r²SCAN gives a neutral B interstitial in La3Ag3In (P-1) (28-atom cell) a largest shift of a host atom of 0.254 Å.

PBEsol gives As_{In}× (next to 1 As and 3 Sb) in Al5In2As6Sb (Cm, monoclinic) (42-atom cell) a calculated widest gap near the Fermi level of 0.413 eV and a calculated gap between filled and empty levels of 0.413 eV.

MS0 gives a (0001) thin film of CuPt2 (about 13 Å thick, with Au for the outermost Pt) (remark: doubtful) a work function of 5.05 eV.

PBEsol gives B35 FeGe a density of states within about 0.4 eV of the Fermi level of 0.879 states/eV per atom, a spin polarisation near the Fermi level of -55.28 % and a largest spin moment on one atom of 1.333 μB. Experiment gives it an ordered moment of 1.67 μB (hexagonal, for Fe, 4.2 K).

r²SCAN+rVV10 gives In3Pt2 (P-3m1, trigonal) a density of states within about 0.4 eV of the Fermi level of 0.226 states/eV per atom.

r²SCAN predicts that P substituting for N (site 3 of 3) in Ti2HfCN2 (P-3m1) (1 in 16) has a density of states within about 0.4 eV of the Fermi level of 0.335 states/eV per atom.

HSE06 gives a neutral Zr vacancy in Tl2ZrS3 (P21/m) (24-atom cell, from the pure elements) (remark: doubtful: it includes the strain energy of another functional's geometry) a defect formation energy of 7.92 eV.

r²SCAN gives CuSeO4 (C2/c) a lattice constant a of 7.897 Å, a lattice constant b of 5.689 Å and a lattice constant c of 7.678 Å.

PET-OMat-S (machine-learned potential) predicts that V_{Se}× (site 2 of 3) in Mo2Ta2S5Se3 (P3m1, trigonal) (48-atom cell, from the pure elements) (remark: doubtful: it includes the strain energy of another functional's geometry) has a defect formation energy of 2.87 eV.

WC gives Ag_{Al} in A15 AlV3 (25% Ag) a density of states within about 0.4 eV of the Fermi level of 1.280 states/eV per atom, a net spin moment of the cell of 0.000 μB and a largest spin moment on one atom of 0.000 μB.

r²SCAN+D3(BJ)-ATM predicts that the (101) surface of Au2In (I4/mcm) (11.4 Å film) has a density of states within about 0.2 eV of the Fermi level of 0.355 states/eV per atom.

HSE06 gives the CoBaO2 (10-10) surface (P3121, trigonal) (6.6 Å film) a mean distance to the nearest neighbour of 2.040 Å, a distance between the film's outermost nuclei of 6.049 Å and a shortest distance between two atoms of 1.774 Å.

r²SCAN+rVV10 predicts that Cr_{Fe} in FeLa2BaS5 (I4/mcm, tetragonal) (1 in 4) has a net spin moment of the cell of 16 μB and a largest spin moment on one atom of 3.354 μB.

optPBE-vdW gives Pd9Hf2La (P4/mmm, tetragonal) a density of states within about 0.4 eV of the Fermi level of 0.128 states/eV per atom.

MS-PBEl predicts that the HgCd2Te3 (010) surface (Imm2, orthorhombic) (6.9 Å film) has an ionization energy of 4.97 eV.

r²SCAN predicts that Cu2RhTi (I4/mmm, tetragonal) has a density of states within about 0.4 eV of the Fermi level of 0.396 states/eV per atom.

PBEsol gives a neutral Zr-on-W antisite in ZrTiW2Si8 (C222) (24-atom cell, from the pure elements) a defect formation energy of -0.78 eV.

LDA gives the (110) surface of RbK2P (Fm-3m) (11.2 Å film) an ionization energy of 2.62 eV.

WC predicts that the NiFe3Mn (110) surface (I4mm, tetragonal) (7.9 Å film) has a net moment of 1.94 μB/atom.

PBEsol gives a neutral Nb vacancy (site 1 of 2) in Nb2WMoSi8 (Cmm2) (36-atom cell) a density of states within about 0.4 eV of the Fermi level of 0.319 states/eV per atom.

HISS predicts that SnAgPd2 (P4/mmm, tetragonal) has a density of states within about 0.4 eV of the Fermi level of 0.380 states/eV per atom.

PBEsol predicts that a neutral Sn vacancy in Zr4SnPN2 (P-6m2) (32-atom cell, from the pure elements) has a defect formation energy of 2.38 eV.

HSE06 gives Zn substituting for Ga in PdNiGa (P4/nmm) (1 in 8) a substitution energy of 1.07 eV.

HSE06 gives CuNaRbP (P21/m, monoclinic) a mean electron mass of 0.29 m_e.